Calculated properties

Formula & System & Method & Remark & Intrinsic-atomic-orbital (IAO) charge of F (ground state) [e] \\
\hline
4H-SiC/SiO2 heterostructure formed on the polar faces (model no. 4) & added F atom (bonded to 1 Si at 1.64 Å; 1.7 Å into the amorphous SiO2 from the interface at the Si face (0001) of 4H-SiC) at a regular C-C bond with added F (charge -1; 0.2 Å into the 4H-SiC from the interface at the Si face (0001) of 4H-SiC) in a stack & HSE06 & one small model of the interface; the passivant doesn't stay bonded at the defect & -0.57 \\